| Formula | Case | Method | Substitution energy [eV] |
|---|---|---|---|
| orthorhombic lanthanum tantalate | Co incorporated on the Ta sublattice (CoTa), 1 in every 4 substituted | HSE06 | 9.9 |